Relaxed structures from a DFT study of CH3 adsorbed on Al-terminated Al3Ti(110) precovered with 17.1 Al per nm²

They can include metastable forms and reference structures, such as a clean host or a free molecule. Learned potentials proposed many of the starting structures, and made any amorphous part.

A slab (Al90CH3Ti18), relaxed in rev-vdW-DF2 with the first 48 atoms held:
112
Lattice="10.842 0 0 -2.7105 12.9145 0 0 0 27.5" pbc="T T F"
Al 1.355 2.152 6
Al 4.066 2.152 6
Al 6.776 2.152 6
Al 9.487 2.152 6
Al -1.355 6.457 6
Al 1.355 6.457 6
Al 4.066 6.457 6
Al 6.776 6.457 6
Al -1.355 10.762 6
Al 1.355 10.762 6
Al 4.066 10.762 6
Al 6.776 10.762 6
Al 0 0 7.355
Ti 2.711 0 7.355
Al 5.421 0 7.355
Ti 8.132 0 7.355
Ti 0 4.305 7.355
Al 2.71 4.305 7.355
Ti 5.421 4.305 7.355
Al 8.132 4.305 7.355
Al 0 8.61 7.355
Ti 2.711 8.61 7.355
Al 5.421 8.61 7.355
Ti 8.131 8.61 7.355
Al 1.355 2.152 8.71
Al 4.066 2.152 8.71
Al 6.776 2.152 8.71
Al 9.487 2.152 8.71
Al -1.355 6.457 8.71
Al 1.355 6.457 8.71
Al 4.066 6.457 8.71
Al 6.776 6.457 8.71
Al -1.355 10.762 8.71
Al 1.355 10.762 8.71
Al 4.066 10.762 8.71
Al 6.776 10.762 8.71
Ti 0 0 10.066
Al 2.711 0 10.066
Ti 5.421 0 10.066
Al 8.132 0 10.066
Al 0 4.305 10.066
Ti 2.71 4.305 10.066
Al 5.421 4.305 10.066
Ti 8.132 4.305 10.066
Ti 0 8.61 10.066
Al 2.711 8.61 10.066
Ti 5.421 8.61 10.066
Al 8.131 8.61 10.066
Al 1.356 2.153 11.401
Al 4.066 2.151 11.419
Al 6.774 2.151 11.405
Al 9.487 2.152 11.398
Al 1.353 6.46 11.408
Al 4.063 6.457 11.414
Al 6.773 6.457 11.413
Al 9.485 6.462 11.407
Al -1.352 10.764 11.414
Al 1.359 10.764 11.413
Al 4.067 10.761 11.408
Al 6.779 10.758 11.406
Ti -0.011 4.311 12.701
Ti 5.408 4.299 12.745
Ti 2.71 8.611 12.717
Ti 8.132 8.612 12.713
Ti 5.432 12.911 12.702
Al 0.011 0.001 12.831
Ti 2.723 0.01 12.75
Al 8.12 4.307 12.835
Al 2.697 4.322 12.86
Al 0.003 8.622 12.864
Al 5.419 8.608 12.864
Al 2.724 12.9 12.877
Al 6.779 2.145 14.1
Al 1.348 2.165 14.088
Al 4.066 2.156 14.13
Al 9.484 2.154 14.107
Al -1.358 6.474 14.124
Al 1.35 6.462 14.13
Al 4.06 6.456 14.148
Al 6.769 6.459 14.139
Al -1.347 10.77 14.141
Al 1.361 10.777 14.149
Al 4.068 10.77 14.131
Al 6.78 10.75 14.124
Al 8.087 0.006 15.49
Al 0.02 4.314 15.492
Al 2.707 8.624 15.524
Al 8.13 8.614 15.514
Al 2.7 0.039 15.612
Al 5.43 4.293 15.594
Al 2.723 4.288 15.741
Al 8.161 4.346 15.666
Al 8.091 12.886 15.655
Al 5.387 0.087 15.829
Al 0.002 8.622 15.752
Al 5.414 8.62 15.753
Al 1.292 2.125 16.854
Al 6.838 2.2 16.879
Al 9.487 2.159 16.937
Al -1.348 6.463 16.968
Al 1.359 6.455 16.967
Al 4.064 6.467 16.98
Al 6.785 6.473 16.97
Al -1.373 10.766 16.97
Al 1.35 10.785 16.979
Al 4.051 10.795 16.968
Al 6.762 10.778 16.969
Al 4.072 2.248 17.233
C 4.003 2.357 19.228
H 3.847 1.344 19.635
H 4.943 2.751 19.645
H 3.173 2.994 19.569

A slab (Al90CH3Ti18), relaxed in rev-vdW-DF2 with the first 48 atoms held:
112
Lattice="10.842 0 0 -2.7105 12.9145 0 0 0 27.5" pbc="T T F"
Al 1.355 2.152 6
Al 4.066 2.152 6
Al 6.776 2.152 6
Al 9.487 2.152 6
Al -1.355 6.457 6
Al 1.355 6.457 6
Al 4.066 6.457 6
Al 6.776 6.457 6
Al -1.355 10.762 6
Al 1.355 10.762 6
Al 4.066 10.762 6
Al 6.776 10.762 6
Al 0 0 7.355
Ti 2.711 0 7.355
Al 5.421 0 7.355
Ti 8.132 0 7.355
Ti 0 4.305 7.355
Al 2.71 4.305 7.355
Ti 5.421 4.305 7.355
Al 8.132 4.305 7.355
Al 0 8.61 7.355
Ti 2.711 8.61 7.355
Al 5.421 8.61 7.355
Ti 8.131 8.61 7.355
Al 1.355 2.152 8.71
Al 4.066 2.152 8.71
Al 6.776 2.152 8.71
Al 9.487 2.152 8.71
Al -1.355 6.457 8.71
Al 1.355 6.457 8.71
Al 4.066 6.457 8.71
Al 6.776 6.457 8.71
Al -1.355 10.762 8.71
Al 1.355 10.762 8.71
Al 4.066 10.762 8.71
Al 6.776 10.762 8.71
Ti 0 0 10.066
Al 2.711 0 10.066
Ti 5.421 0 10.066
Al 8.132 0 10.066
Al 0 4.305 10.066
Ti 2.71 4.305 10.066
Al 5.421 4.305 10.066
Ti 8.132 4.305 10.066
Ti 0 8.61 10.066
Al 2.711 8.61 10.066
Ti 5.421 8.61 10.066
Al 8.131 8.61 10.066
Al 1.359 2.151 11.412
Al 4.068 2.153 11.416
Al 6.777 2.154 11.406
Al 9.49 2.155 11.408
Al 1.353 6.457 11.416
Al 4.061 6.458 11.412
Al 6.773 6.454 11.408
Al 9.485 6.455 11.406
Al -1.355 10.761 11.403
Al 1.355 10.763 11.416
Al 4.066 10.763 11.405
Al 6.776 10.762 11.396
Ti 8.143 0.003 12.7
Ti 0.002 4.307 12.716
Ti 5.418 4.302 12.716
Ti 2.699 8.618 12.747
Ti 8.12 8.605 12.7
Al 0.009 0.002 12.833
Al 5.411 8.605 12.835
Ti 0.011 12.905 12.75
Al 5.435 0.015 12.871
Al 2.711 4.303 12.868
Al 8.131 4.303 12.863
Al -0.014 8.593 12.867
Al 1.361 2.15 14.139
Al 4.07 2.14 14.148
Al 6.781 2.145 14.133
Al 9.491 2.166 14.125
Al 6.771 6.44 14.125
Al 1.351 6.465 14.148
Al 4.06 6.455 14.138
Al 9.481 6.46 14.133
Al -1.363 10.751 14.092
Al 1.355 10.76 14.13
Al 4.072 10.77 14.096
Al 6.775 10.761 14.104
Al -0.004 4.318 15.518
Al 5.422 4.281 15.518
Al 8.153 8.606 15.492
Al 5.39 12.909 15.492
Al 2.721 8.626 15.6
Al -0.013 12.885 15.61
Al 10.807 0.039 15.66
Al 5.45 8.563 15.665
Al 2.71 4.297 15.759
Al 8.13 4.299 15.753
Al 0.015 8.656 15.769
Al 2.686 12.839 15.788
Al 4.128 10.711 16.866
Al -1.424 10.801 16.856
Al 6.774 10.758 16.94
Al 4.064 2.129 16.974
Al 6.767 2.115 16.966
Al 9.476 2.148 16.962
Al 1.341 2.158 16.977
Al 4.076 6.438 16.975
Al 6.784 6.449 16.961
Al -1.351 6.479 16.968
Al 1.355 6.462 16.974
Al 1.348 10.725 17.23
C 1.388 10.688 19.229
H 2.067 9.893 19.576
H 1.773 11.649 19.606
H 0.394 10.514 19.668

A slab (Al90CH3Ti18), relaxed in rev-vdW-DF2 with the first 48 atoms held:
112
Lattice="10.842 0 0 -2.7105 12.9145 0 0 0 27.5" pbc="T T F"
Al 1.355 2.152 6
Al 4.066 2.152 6
Al 6.776 2.152 6
Al 9.487 2.152 6
Al -1.355 6.457 6
Al 1.355 6.457 6
Al 4.066 6.457 6
Al 6.776 6.457 6
Al -1.355 10.762 6
Al 1.355 10.762 6
Al 4.066 10.762 6
Al 6.776 10.762 6
Al 0 0 7.355
Ti 2.711 0 7.355
Al 5.421 0 7.355
Ti 8.132 0 7.355
Ti 0 4.305 7.355
Al 2.71 4.305 7.355
Ti 5.421 4.305 7.355
Al 8.132 4.305 7.355
Al 0 8.61 7.355
Ti 2.711 8.61 7.355
Al 5.421 8.61 7.355
Ti 8.131 8.61 7.355
Al 1.355 2.152 8.71
Al 4.066 2.152 8.71
Al 6.776 2.152 8.71
Al 9.487 2.152 8.71
Al -1.355 6.457 8.71
Al 1.355 6.457 8.71
Al 4.066 6.457 8.71
Al 6.776 6.457 8.71
Al -1.355 10.762 8.71
Al 1.355 10.762 8.71
Al 4.066 10.762 8.71
Al 6.776 10.762 8.71
Ti 0 0 10.066
Al 2.711 0 10.066
Ti 5.421 0 10.066
Al 8.132 0 10.066
Al 0 4.305 10.066
Ti 2.71 4.305 10.066
Al 5.421 4.305 10.066
Ti 8.132 4.305 10.066
Ti 0 8.61 10.066
Al 2.711 8.61 10.066
Ti 5.421 8.61 10.066
Al 8.131 8.61 10.066
Al 1.357 2.153 11.402
Al 4.066 2.152 11.419
Al 6.775 2.151 11.402
Al 9.487 2.152 11.398
Al 1.353 6.46 11.408
Al 4.063 6.456 11.414
Al 6.773 6.456 11.414
Al 9.484 6.462 11.407
Al -1.352 10.763 11.414
Al 1.358 10.763 11.414
Al 4.067 10.76 11.408
Al 6.779 10.758 11.407
Ti 2.723 0.008 12.749
Ti -0.011 4.31 12.701
Ti 5.408 4.296 12.748
Ti 2.71 8.609 12.718
Ti 8.131 8.61 12.713
Ti 5.432 12.91 12.701
Al 0.011 -0.001 12.833
Al 8.12 4.305 12.833
Al 2.697 4.321 12.868
Al 0.002 8.616 12.864
Al 5.418 8.602 12.865
Al 2.724 12.898 12.868
Al 6.782 2.142 14.094
Al 1.35 2.163 14.093
Al 4.066 2.153 14.13
Al 9.487 2.152 14.106
Al 4.06 6.448 14.149
Al -1.359 6.471 14.124
Al 1.351 6.456 14.131
Al 6.768 6.454 14.14
Al 6.779 10.748 14.124
Al -1.347 10.765 14.14
Al 1.36 10.77 14.149
Al 4.069 10.764 14.131
Al 0.029 4.308 15.489
Al 2.71 8.611 15.524
Al 8.131 8.609 15.514
Al 5.389 12.911 15.49
Al 2.7 0.029 15.608
Al 5.429 4.276 15.603
Al 8.163 4.337 15.661
Al 8.098 12.878 15.66
Al 5.396 0.05 15.78
Al 2.731 4.258 15.783
Al 0.004 8.611 15.753
Al 5.417 8.607 15.753
Al 1.289 2.118 16.861
Al 9.484 2.149 16.936
Al 6.836 2.185 16.865
Al 1.363 6.441 16.968
Al -1.346 6.451 16.968
Al 4.066 6.451 16.981
Al 6.789 6.46 16.97
Al -1.368 10.756 16.971
Al 1.353 10.769 16.98
Al 4.057 10.779 16.968
Al 6.765 10.765 16.969
Al 4.057 2.161 17.23
C 4.116 2.175 19.23
H 4.593 1.251 19.594
H 4.724 3.027 19.575
H 3.117 2.255 19.682
